Compound & Symmetry & Case & Theory & Remark & Magnetic moment per atom [μB per atom] & experiment \\
\hline
InGaCrAlO$_6$ & R3 & - & PBEsol & - & 0.3 & - \\
Hf3MnPd2 & P4mm & - & r2SCAN & - & 0.5 & - \\
HfCo$_4$As$_2$ & P4$_2$/mnm & (100) facet, slab thickness = 3.5 Å & r2SCAN & - & 1.1 & - \\
Co$_7$Cu & Imm2 & (100) facet, slab thickness = 6.1 Å & r2SCAN & - & 1.7 & - \\
VPd$_5$ & Cmmm & (100) facet, slab thickness = 5.8 Å & LDA & - & 0.2 & - \\
PuP & Fm$\bar{3}$m & - & HSE12s & - & 2.5 & saturation moment per atom 0.25 μB (NaCl type, approximate) \\
CoAl$_3$ & P$\bar{3}$m1 & - & BLYP & - & 0.1 & - \\
ZrUS$_2$Se$_2$ & Pmn2$_1$ & - & mBEEF & - & 0.3 & - \\
FeCo$_2$Al$_8$ & Immm & (001) facet, slab thickness = 10.6 Å & PBEsol & not the ground state & 0.0 & - \\
SrCuMnSe3 & P21/m & (010) surface, 3.9 Å film & BEEF-vdW & - & 0.7 & - \\
Fe$_4$Co$_5$Al$_3$ & Imm2 & - & LDA & - & 1.1 & - \\
Hf2ZrCrN4 & Pmmm & - & HSE06 & - & 0.4 & - \\
PdNi$_4$ & I4/mmm & (101) facet, slab thickness = 10.1 Å & HISS & doubtful: the cells may be in different spin or electronic states, so their differences needn't come from the stated change & 0.8 & - \\
Co2NiAl4 & R3m & (11-20) surface, 4.1 Å film & HSE06 & - & 0.5 & - \\
Pd3Ni7 & C2/m & (100) surface, 19.1 Å film & r2SCAN & - & 0.7 & - \\
Ca$_2$Co$_2$CuO$_5$ & Amm2 & - & PBEsol & - & 0.3 & - \\
TbH$_2$O$_2$Cl & P2$_1$/m & (010) facet, slab thickness = 5.4 Å & PBEsol & not the ground state & 1.0 & - \\
AuCu3-type UAl$_3$ & - & (111) facet, slab thickness = 12.2 Å & MS-PBEl & not the ground state; doubtful & 0.6 & - \\
Fe$_2$NiB & Pnma & (100) facet, slab thickness = 7.9 Å & r2SCAN & - & 1.3 & - \\
Co$_3$Ag$_2$Al & C2/m & - & r2SCAN & - & 0.9 & - \\
Co$_3$Pd & P6$_3$/mmc & (0001) facet, slab thickness = 8.2 Å & HISS & doubtful: the result may owe much to the strain of another method's geometry & 1.6 & - \\
KNiCl$_3$ & C2/m & - & PBEsol+SOC & - & 0.4 & - \\
NdAlGe$_2$ & P$\bar{3}$m1 & - & HSE06 & - & 1.0 & - \\
SrMnZrN$_3$ & - & (110)-oriented film, roughly 9 angstroms thick, using the ordered phase's crystallographic axes, outermost strontium atoms replaced by lead & PBEsol & doubtful & 0.2 & - \\